PBEsol predicts that a single Rh adatom on chlorinated monoclinic HfO2(-111), with 2.3 terminal Cl and 6.9 bridging Cl per nm² (including any reaction with the surface) (remark: the same calculation in r2SCAN+rVV10 missed its lab check; may include a change of the surface itself; it reacts with the surface, and a lower structure may well be missing) has an adatom adsorption energy vs. free atom, sign chosen so that positive means bound of 4.16 eV. rev-vdW-DF2 predicts that H2O(ads) → OH(ads) + H(ads) on CoSi2(111) (Si termination, O precoverage 10.8 nm⁻²) (1.12 nm² cell) (remark: this method missed its lab check on clean surfaces' barriers; the surface itself rearranges; the layer rearranges into a lower form than its reference; the layer has a lower arrangement that the search missed; the barrier may be too high, as the path starts above the reactants' lowest state; counts from the reactant's rearranged layer; the top may be too high, as its layer is in a higher form than the reactant's; may include a further rebuilding of the surface) has an activation energy from the adsorbed reactant of 1.64 eV. LAK on r²SCAN geometries gives a Ga atom (neighbours O at 1.86, 1.86 and 1.87 Å; H at 1.54 Å; nearest metal Zn at 2.85 Å; 1.54 Å from the defect) at an O vacancy holding one H (charge -1; as H on metal; the missing O was bonded to 2 Ga and 1 Zn; nearest metals Ga at 1.6 Å, Zn at 1.7 Å, Ga at 2.1 Å, Ga at 3.1 Å and Zn at 3.5 Å) in amorphous InGaZnO4 (cooled at 3 K/ps) (remark: such values missed their lab check; a learned potential made the glass; it may ionize in a larger cell; metals trap two of the electrons, and in HSE06 such forms are almost never as stable as charge +1) a quadrupole interaction constant C_Q of the ⁷¹Ga nucleus of -22.3 MHz and an asymmetry parameter of the nuclear quadrupole interaction of 0.53. HSE06 ΔSCF on r²SCAN+rVV10 geometries gives a surface O atom (bonded to H and Si, and to Al of the adsorbate; 0.1 Å below the adsorbate-free surface's top heavy atom) beside the adsorbed product of the step O-AlEt2* + H2O → O-AlEt(OH)* + C2H6 (earlier: AlEt3 monomer binds at O-H and loses Et as C2H6) on α-cristobalite SiO2 (101) with silanol number αOH = 4.9 nm⁻² (single silanols) (coverage 0.61 per nm²) (remark: its lab check passed, but had no case like this; the product may have lower forms) a binding energy Eb of the oxygen 1s level with respect to the vacuum level of the surface without adsorbates (calibrated to one measured line) of 539.99 eV and an EB(O 1s) − EB(substrate O 1s) of 2.04 eV. DD-PBE0 predicts that F on O's site in amorphous In-Ga-Zn oxide (In:Ga:Zn = 3:1:2) (at an O site originally bonded to Ga at 1.95 Å, In at 2.08 Å, In at 2.19 Å, In at 2.27 Å, Fermi level at the conduction band minimum, against ½F2 and ½O2) (remark: a learned potential made the glass; not checked against measurements; one site in one model) has an E^f (q = +1) of -0.30 eV and an E^f (q = -1) of -0.51 eV. PBE0-D3(BJ)//ωB97X-D3(BJ) predicts that the dissociation of gaseous IrBr into Ir and Br atoms (remark: not checked against measurements; includes a large, rough spin-orbit shift) has a dissociation energy at 0 K of 3.03 eV. LAK on r²SCAN geometries predicts that an O atom (bonded to 2 In and 1 Zn; 3.99 Å from the defect) at an O vacancy (charge +2; the missing O was bonded to 2 In and 1 Zn; nearest metals In at 2.0 Å, In at 2.1 Å, Zn at 2.8 Å, Zn at 3.3 Å and Zn at 3.5 Å) in amorphous indium zinc oxide with an atomic In:Zn ratio of 1:1 (remark: such values missed their lab check; a learned potential made the glass) has a C_Q(¹⁷O) of 4.76 MHz. HSE06 gives Pb-doped monoclinic HfO2 (P21/c) with Pb on 6.25% of cation sites and charge-compensating vacancies on 3.12% of O sites (stress-free, one quasi-random Hf30Pb2O62 cell) (remark: not checked against measurements) a short lattice constant of the pseudocubic cell of 5.131 Å, a length of the middle pseudocubic axis of 5.175 Å and a longest pseudocubic lattice parameter of 5.332 Å. ωB97M-V/SMD//B3LYP-D4 gives the aqueous cleavage of the Si-N bond of Si(NH2)3-NH2 (a cluster model of silicon nitride) by H2F3⁻ (3 further explicit waters, etchant at 1 mol/L, associative path) (remark: this method missed its lab check) a G_rel of the reactant complex (RC) at 25 °C, with the infinitely separated reactants set to zero of -9.9 kJ mol⁻¹, a Gibbs energy of activation Δ‡G for TS1 measured from the isolated reactants (formation of the Si-F bond, 25 °C) of 8.1 kJ mol⁻¹, a ΔG(INT) vs. separated reactants (adduct, 25 °C) of -46.4 kJ mol⁻¹, a relative Gibbs energy of TS2 (Si-N cleavage and H transfer, 25 °C, separated reactants = 0) of -25.6 kJ mol⁻¹ and a Gibbs energy ΔG of the post-reactive complex relative to the reactants at infinite separation (25 °C) of -86.4 kJ mol⁻¹. transition-state theory on optB88-vdW//r²SCAN+rVV10 (no better than guessing on published processes) gives the initial uptake of tricarbonyl(trimethylenemethane)ruthenium after the inhibitor acetic acid (100 Pa; a layer with a one-molecule gap in each cell wherever it stays) on clean Ru(0001) vs. amorphous TiO2 with 4.1 OH/nm² (precursor at 10 Pa) (remark: r2SCAN+rVV10 missed its lab check on sticking probabilities; first steps on ideal surfaces, not a film's selectivity; one patch of a glass that a learned potential made; the limits are for a further step that takes 1 s or no time; this approach missed its lab check on selectivity; uptake on Ru(0001) is rough) a lower bound on log10(r_uptake on Ru(0001) / r_uptake on TiO2) at 250 °C of -15.0, a lower bound on log10(r_uptake on Ru(0001) / r_uptake on TiO2) at 350 °C of -12.6, an orders of magnitude by which uptake on Ru(0001) is faster than on TiO2 at 250 °C, upper limit of -13.9 and an orders of magnitude by which uptake on Ru(0001) is faster than on TiO2 at 350 °C, upper limit of -9.6. B2GP-PLYP-D3(BJ)//ωB97X-D3(BJ) gives the gas-phase dissociative electron attachment e⁻ + SnMe3(OCH2CF3) → SnMe2(OCH2CF3) + CH3⁻ (remark: not checked against measurements) a reaction threshold energy from thermochemistry at 0 K of 2.95 eV. LAK on r²SCAN geometries gives an O atom (neighbours In at 2.17 Å (which has 6 O), In at 2.18 Å (6 O), In at 2.20 Å (5 O), In at 2.24 Å (4 O); 3.14 Å from the defect) at an O vacancy holding one H (charge -1; as H on metal; the missing O was bonded to 4 In; nearest metals In at 2.1 Å, In at 2.3 Å, In at 2.3 Å, In at 2.6 Å and Ga at 3.1 Å) in amorphous indium gallium oxide with an atomic In:Ga ratio of 1:1 (remark: such values missed their lab check; a learned potential made the glass; it may ionize in a larger cell; metals trap two of the electrons, and in HSE06 such forms are almost never as stable as charge +1) a C_Q(¹⁷O) of -1.40 MHz and an asymmetry parameter of the nuclear quadrupole interaction of 0.75.